DFT results

r²SCAN+rVV10 predicts that a surface Ru atom (bonded to 9 Ru, and to F of the adsorbate; 1.2 Å below the adsorbate-free surface's top heavy atom; one of 2 alike) beside intact adsorbed WF6 on 0.25 ML O(hcp)/Ru(0001)-(2×2) (surface coverage 0.99 nm⁻²) (remark: partly dissociated, with a bond stretched by over 18%; a bond of the surface opens) has a shortest Ru–Ru bond of 2.56 Å, a longest Ru–Ru bond of 2.74 Å and a Ru–F(ads) bond length of 2.03 Å.